hafnium zirconium carbide HfZrC2 (P4/nmm), (100) slab, 4.9 Å film by PBEsol -> density of states within about 0.2 eV of the Fermi level 0.555 states/eV per atom
BaSb2O6 (P-31m), neutral Sb vacancy, 27-atom cell by HSE06@PBE -> calculated widest gap near the Fermi level 1.875 eV, calculated gap between filled and empty levels 1.471 eV, net spin moment of the cell 5 μB, largest spin moment on one atom 0.414 μB
(001) intermetallic AgCuSn surface (I4/mmm), 6.4 Å film by PBEsol (remark: doubtful: the k-mesh, or the interpolation on it, may be too coarse) -> work function 4.09 eV
magnesium zinc oxide Mg5Zn3O8 (R3m), F_O center (site 3 of 8), 12.5% F by PBEsol -> mean distance from the doped site to its 6 nearest neighbours 2.381 Å, change in volume per atom 11.59 %
Cu2GaAlO4 (P-3m1), Sn substituting for Ga, 1 in 4 by PBEsol -> lattice constant a 2.953 Å, lattice constant c 11.50 Å, mean distance from the doped site to its 6 nearest neighbours 2.081 Å, change in volume per atom 4.082 %
magnesium calcium chloride Mg2CaCl6 (C2/m) by optB88-vdW -> calculated smallest direct gap 5.049 eV
magnesium iridium silicide MgIr2Si (Fm-3m), neutral Ir_Mg center, 32-atom cell by r2SCAN -> density of states within about 0.4 eV of the Fermi level 0.371 states/eV per atom
YTaBr7Cl (P1) by r²SCAN+rVV10 (remark: doubtful: it includes the strain energy of another functional's geometry) -> energy of mixing from YTaCl8 and YTaBr8 in the P2 structure 0.009 meV/atom
hexagonal close-packed cadmium, In_Cd center, 1 in 36 by WC -> density of states within about 0.4 eV of the Fermi level 0.283 states/eV per atom
copper tin oxide CuSn3O4 (Pmm2), neutral V_Cu center, 32-atom cell by r2SCAN -> density of states within about 0.4 eV of the Fermi level 0.222 states/eV per atom
cubic barium stannate (Pm-3m), Sb_Sn center, 1 in 8 by PBEsol (remark: doubtful: it includes the strain energy of another functional's geometry) -> substitution energy 0.91 eV
(010) GeSi3O8 surface (Cmmm), 9.1 Å film by HSE06@PBE -> calculated band gap 4.03 eV
CsCl-type MgSc by MACE-MPA-0 (machine-learned potential) -> volume 23.2 Å³/atom
InGa3AlP5 (R3m), (11-20) surface, 3.9 Å film by r2SCAN -> electron affinity 3.64 eV
Pd4Sb4TeSe3 (R3) by r2SCAN -> volume 22.4 Å³/atom
gallium aluminum antimonide Ga3Al2Sb5 (R3m), (11-20) slab, 4.4 Å film by PET-MAD-S 1.6 (machine-learned potential) -> surface energy 0.52 J/m2
Hf3CN2 (P-3m1) by PBEsol -> density of states within about 0.4 eV of the Fermi level 0.259 states/eV per atom, shear modulus (Hill average) 192.1 GPa, Young's modulus (Hill average) 468.2 GPa, elastic constant C11 523.7 GPa, elastic constant C12 144.4 GPa, elastic constant C13 166.6 GPa
Na3Li3Cl4I2 (P2/m) by PBE -> hole mass (harmonic mean over directions) 0.631 m_e
In3NPAs (P3m1), neutral As_P center (site 1 of 2), 36-atom cell, from the pure elements by PBE (remark: doubtful) -> formation energy 0.14 eV
titanium dioxide (TiO2), (100)-oriented film, about 14 Å thick, with Se for the outermost O by rVV10 -> density of states within about 0.2 eV of the Fermi level 0.341 states/eV per atom
MgZnSe2, (11-20) film, about 10 Å thick, with O for the outermost Se by revPBE+D3(BJ) -> electron affinity 3.35 eV
(0001) hexagonal sodium antimonide surface, 4.8 Å film by PBE -> calculated smallest direct gap 0.562 eV; vs experiment: Na3Sb (hexagonal, Na3As type, P63/mmc): band gap = 1.1 eV (n-type)
MoSSe (P-6m2), neutral Mo_Se center, 24-atom cell by optB88-vdW -> net spin moment of the cell 2 μB, largest spin moment on one atom 1.633 μB
hafnium titanium oxide Hf3TiO8 (C222) by LAK (remark: doubtful: it includes the strain energy of another functional's geometry) -> formation energy -3.80 eV/atom